compound & space group & case & functional & remark & surface energy [J/m²] & measured \\
\hline
BaCuRuAs2 & I-4m2 & (100) surface, 4.1 Å film & r²SCAN+rVV10 & doubtful: it includes the strain energy of another functional's geometry & 0.9 & - \\
(100) LaBiAl$_2$O$_6$ surface & I$\bar{4}$2m, tetragonal & film thickness 5.4 Å & DFT-LDA & doubtful: it includes the strain energy of another functional's geometry & 1.3 & - \\
(11$\bar{2}$0) Nb$_3$CN$_2$ surface & P$\bar{6}$m2, hexagonal & film thickness 6.0 Å & DFT (PBE) & - & 2.7 & - \\
(11$\bar{2}$0) Sr$_2$H$_3$I surface & P$\bar{3}$m1, trigonal & film thickness 8.5 Å & DFT (r2SCAN) & doubtful: it includes the strain energy of another functional's geometry & 0.5 & - \\
orthorhombic LaInO3 & Pnma & (100) surface, 11.9 Å film & PET-OMAD-S (machine-learned potential) & - & 0.9 & - \\
(010) WMo$_2$ surface & Fmmm, orthorhombic & film thickness 8.9 Å & DFT (r2SCAN) & - & 3.2 & - \\
Nb2GeS & Imm2 & (010) surface, 6.9 Å film & DFT (PBE) & doubtful: it includes the strain energy of another functional's geometry & 2.1 & - \\
(010) CdTaVO$_6$ surface & Cm, monoclinic & film thickness 3.7 Å & DFT (PBE) & doubtful: it includes the strain energy of another functional's geometry & 0.6 & - \\
(110) InTl$_2$GaSe$_4$ surface & P2/m, monoclinic & film thickness 6.8 Å & DFT (PBEsol) & - & 0.2 & - \\
(11$\bar{2}$0) NiZnInSb surface & P3m1, trigonal & film thickness 8.5 Å & DFT-LDA & doubtful: it includes the strain energy of another functional's geometry & 1.1 & - \\
(10$\bar{1}$0) Cr$_2$GaC MAX phase surface & P6$_3$/mmc, hexagonal & film thickness 12.3 Å & DFT (PBEsol) & - & 2.8 & - \\
(111) Ni surface & - & film thickness 8.0 Å & WC & doubtful: it includes the strain energy of another functional's geometry & 2.3 & Ni (Fm-3m): mean surface energy = 2.28 J/m² \\
(110) NaBS$_2$ surface & P2$_1$/c, monoclinic & film thickness 8.5 Å & RPBE & doubtful: it includes the strain energy of another functional's geometry & 0.2 & - \\
(110) PbGe surface & F$\bar{4}$3m, cubic & film thickness 9.1 Å & WC & doubtful: it includes the strain energy of another functional's geometry & 0.6 & - \\
GaAlAs2 & R3m & (11-20) surface, 4.0 Å film & BLYP & doubtful: it includes the strain energy of another functional's geometry & 0.4 & - \\
(100) anatase TiO$_2$ surface & I4$_1$/amd, tetragonal & film thickness 3.8 Å & Buckingham (force field) & - & 1.6 & TiO2 (anatase, I41/amd): mean surface energy = 0.7 J/m² \\
(11$\bar{2}$0) CuPt-ordered Ga$_2$PAs surface & R3m, rhombohedral & film thickness 5.9 Å & SCAN & doubtful: it includes the strain energy of another functional's geometry & 0.8 & - \\
InAlO3 & R3m & (11-20) surface, 11.4 Å film & DFT-LDA & doubtful: it includes the strain energy of another functional's geometry & 1.6 & - \\
(100) Cu$_3$Al$_4$ surface & C2/m, monoclinic & film thickness 17.4 Å & DFT (r2SCAN) & - & 1.1 & - \\
(11$\bar{2}$0) h-MgO surface & P6$_3$/mmc, hexagonal & film thickness 7.0 Å & DFT (PBE) & doubtful: it includes the strain energy of another functional's geometry & 1.1 & MgO (Fm-3m): mean surface energy = 1.2 J/m² (approximate) \\
(11$\bar{2}$0) In$_2$NAs surface & P3m1, trigonal & film thickness 7.9 Å & DFT (PBE) & - & 0.2 & - \\
Os2P2NCl & Pc & (010) surface, 5.6 Å film & RPBE & doubtful: it includes the strain energy of another functional's geometry & 0.1 & - \\
(100) rutile GeO$_2$ surface & - & film thickness 6.7 Å & DFT-LDA & - & 1.4 & - \\
(010) NiCu$_5$ surface & C2/m, monoclinic & film thickness 7.5 Å & DFT (PBEsol) & - & 2.0 & - \\